DFT (r2SCAN) predicts that Ta2ZnAl (space group Amm2) has a permittivity at 633 nm (ε1) of 6.0 and a permittivity at 633 nm (ε2) of 20.